Calculated properties

Within LDA, the rutile GeO2(100) surface (15.6 Å thick film) is found to have an ionization potential of 8.5 eV.
Within PBE, a substitutional Cl impurity at the Se site (ClSe) (6-fold site) in a sheet of Bi2Se3 (+1% in-plane biaxial strain, 16.7% Cl doping) is found to have a height between the outermost atoms of 6.951 Å, a mean distance from the doped site to its 6 nearest neighbours of 3.163 Å and a change in area per atom of 0.000 %.
A neutral Li interstitial in LiSnCl3 (R3c) (30-atom cell) was studied in mBJ (remark: doubtful), where its net spin moment of the cell equals 1 μB and its largest spin moment on one atom equals 0.419 μB.
A neutral vacant Ti site (VTi) in Ti2CSn MAX phase (32-atom simulation cell) was studied in PBE, where its density of states within about 0.4 eV of the Fermi level equals 0.408 states/eV per atom.
the ordered PbS0.5Te0.5(11-20) surface (R-3m) (8.7 Å thick film) was studied in MACE-MPA-0 (machine-learned potential), where its surface energy equals 0.2 J/m2.
the ZrVWC2(11-20) surface (R3m) (4.6 Å thick film) was studied in r²SCAN, where its work function equals 3.4 eV.
Within r2SCAN+rVV10, Ge substituting for Si (14-fold site) in TiTaSi4 (F222) (1 in 24) (remark: doubtful: it includes the strain energy of another functional's geometry) is found to have a substitution energy of 0.4 eV.
the RuAsN(100) surface (Pmn2_1) (5.7 Å thick film) was studied in PBEsol, where its work function equals 4.7 eV.
the WGeSi(100) surface (I4mm) (4.9 Å thick film) was studied in PBEsol, where its surface energy equals 2.4 J/m2.
The (11-20) surface of K2Ge2CS (P3m1) (5.2 Å film) was studied in PBE+D3(BJ), where its density of states within about 0.2 eV of the Fermi level equals 0.215 states/eV per atom.
Within PBEsol, Al4PAs2Sb (R3m) is found to have a computed band gap of 0.4 eV.
Within HSE06, the (001) facet of tetragonal chalcocite (Cu2S) (13.0 Å thick film) is found to have an ionization potential of 5.3 eV.